DFT results

| formula | space group | theory | electrons per atom (filled shells, Cr 3d) | band centre from the Fermi level (filled shells, Cr 3d) [eV] | electrons per atom (filled shells, Ge 4s) | band centre from the Fermi level (filled shells, Ge 4s) [eV] | electrons per atom (filled shells, Ge 4p) | electrons per atom (filled shells, Se 4p) |
|---|---|---|---|---|---|---|---|---|
| Cr1 Ge1 Se4 | C2/m | r2SCAN+rVV10 | 4.8 | -1.95 | 1.4 | -8.85 | 2.3 | 4.3 |